Ta-for-Al substitution at the (101)[010] symmetric tilt grain boundary in the θ phase CuAl<sub>2</sub>, substituting on the most compressed Al site, one solute atom per 0.92 nm² / r2SCAN meta-GGA (remark: not checked against measurements; a lower structure of the clean boundary exists) / E<sub>seg</sub> relative to a substitutional site in bulk CuAl<sub>2</sub> (negative if bound) 0.67 eV